Calculated properties

one added water molecule (whole or as two hydroxyls) in amorphous In-Zn oxide (In:Zn = 1:3)
functional: HSE06 (relaxed in HSE06)
remark: a learned potential made the glass; not checked against measurements, and a related check on crystals missed; the sites that gave a value needn't be typical
standard deviation over sites beside voids of the energy of two hydroxyls relative to the undissociated molecule: 0.14 eV